First-principles data

Formula; Symmetry; Case; Theory; Result
strontium indate; Cmcm, #63; (130)-oriented surface; r²SCAN; ionization potential (IP) 4.99 eV
monocalcium aluminate-II; -; -; r²SCAN; bulk modulus B 90 GPa
GaNbSi; Cmcm, #63; -; r²SCAN; "volumetric mass density 6.85 g/cm^3; E_compound − E_competing phases -4 meV atom⁻¹; cohesive energy 5.13 eV/atom; density of states at the Fermi level 0.22 per eV per atom"
Pb4Sb2Te; R-3m, #166; -; r²SCAN; net spin moment 0.00 μB/atom
Hf31C16N16; R3m; -; r²SCAN; E_form -1.51 eV/atom
Ti3ZrN3; Cm, #8; (001)-oriented surface; r²SCAN; surface energy 2.18 J/m2
SnGe4Si2; P-1, #2; -; r²SCAN; net spin moment 0.00 μB/atom
W2La2O9; I213, #199; -; r²SCAN; net spin moment 0.00 μB/atom
GaCo3Cu4O8; R-3m, #166; -; r2SCAN+U; "volumetric mass density 6.45 g/cm^3; E_compound − E_competing phases 5 meV atom⁻¹"
realgar (arsenic(II) sulfide); P21/c, #14; -; r2SCAN+rVV10; "shear modulus of elasticity 8 GPa; modulus of elasticity 20 GPa"
Sc4S3; Cmmm, #65; -; r²SCAN; "volumetric mass density 3.41 g/cm^3; E_compound − E_competing phases 11 meV atom⁻¹; density of states at the Fermi level 0.47 per eV per atom"
Ir2ZnSe4; Fd-3m, #227; -; r²SCAN; E_form -0.49 eV/atom
ordered Ga0.25Al0.75P; P3m1, #156; -; r2SCAN+rVV10; net spin moment 0.00 μB/atom
CoAlSi6; R-3; -; HSE; theoretical band gap Eg 0.06 eV
CuBSeS; I212121, #24; temperature: 300; Boltzmann equation in r2SCAN; "Tr(κL)/3 (r2SCAN, T = 300 K) 6.9 W/(m·K); lowest principal lattice thermal conductivity at 300 K from the phonon Boltzmann equation with r2SCAN force constants 6.32 W/(m·K); ratio of largest to smallest principal lattice thermal conductivity at 300 K from the phonon Boltzmann equation at the r²SCAN level 1.24; average frequency-normalised phonon linewidth at 300 K (Boltzmann transport, r2SCAN) 1.91 %; fraction of the phonon thermal conductivity carried by interband tunneling at 300 K (r2SCAN BTE) 2.07 %"
LiTi2N3; C2/c; -; r²SCAN; "volumetric mass density 4.31 g/cm^3; E_compound − E_competing phases 9 meV atom⁻¹; cohesive energy 5.82 eV/atom"